Calculated properties

compound; symmetry; system; functional; result
In2GaAs2Sb; Imm2, no. 44; (010) face, film 13.1 angstroms in thickness; DFT (PBE); "⟨dNN⟩ 2.591 Å; slab thickness between the outermost nuclei 11.24 Å; minimum interatomic distance 2.498 Å"
In2AlGaO6; R3, no. 146; neutral In-on-Al antisite defect, supercell size: 40 atoms; HSE06@PBE; "calculated maximum gap around the Fermi energy 3.342 eV; calculated energy gap between occupied and unoccupied states 3.342 eV"